Computed values

HSE06 run on Al3 Cu1 Ni2 (No. 164) finished: average DOS within approximately ±0.2 eV of the Fermi level = 0.198 states/eV per atom
PBEsol run on C3 Si2 Ti1 (No. 156), uniaxially strained by -1% along [0001] finished: strain energy = 1.419 meV/atom, σ (uniaxial, tension positive) = -3.931 GPa
LDA run on C2 Na1 O2 (No. 12) (remark: doubtful: it relaxed to a cell whose proportions differ from the given one's by over 8%) finished: computed energy band gap = 2.50 eV
HSE06 run on Ag1 La1 S1 Se2 Sr1 (No. 63) finished: lattice parameter a = 4.269 Å, unit-cell parameter b = 13.72 Å, c = 10.85 Å, mass density = 5.482 g/cm^3, mean NN distance = 2.739 Å
PBEsol run on Be1 Se1 Te4 Zn4 (No. 44), biaxially strained by -0.75% in the (001) plane finished: static dielectric constant = 10.9
PET-OMat-S (machine-learned potential) run on Sn3SiGe4 (Cm) (remark: without LO-TO splitting) finished: highest Γ-point phonon frequency = 320 cm⁻¹
PBE0 run on MgCu2HfTe4 (I-42m) finished: computed energy band gap = 2.44 eV
HISS run on TlGa4AlP6 (P3m1) finished: bulk modulus B_0 = 90 GPa
PBEsol run on PbRuTeO6 (P312), -1% biaxial strain in the (0001) plane finished: softest optical mode frequency at q = 0 (negative if unstable) = 80.76 cm⁻¹
r2SCAN run on B1 Hg2 Li1 Se4 (No. 82), biaxially strained by -3% in the (001) plane (remark: doubtful) finished: orientationally averaged electronic relative permittivity ε_r,∞ = 8.246, isotropically averaged refractive index n(λ → ∞) = 2.872
RPA@r²SCAN run on C1 N1 Nb2 (No. 156) finished: ΔH_f = -0.31 eV per atom
MACE-MPA-0 (machine-learned potential) run on Cu2ZrAs2 (P-3m1) finished: volume = 17.3 A^3/atom
LDA run on Mg1 Pd2 Pt1 (No. 123) finished: volume = 14.5 A^3/atom
HSE06 run on Li3MoO3F3 (R3) finished: computed energy band gap = 5.62 eV
r2SCAN run on Hf2 N3 Y1 (No. 164) finished: lattice parameter a = 3.263 Å, c = 8.086 Å, mass density = 10.87 g/cm^3, mean NN distance = 2.280 Å
SevenNet-l3i5 (machine-learned potential) run on Ga1 In3 Mg2 Pd6 (No. 65) (remark: doubtful: it relaxed to a cell whose proportions differ from the given one's by over 8%; without LO-TO splitting) finished: highest Γ-point phonon frequency = 253 cm⁻¹